formula	symmetry	system	theory	E_form [eV]
BaGa2Se4	Cccm	neutral Ga vacancy, Ga-rich	r²SCAN+rVV10	4.39
ZnNi₉O₁₀	P1̄	neutral v_Ni, Ni-rich	r²SCAN+U	3.56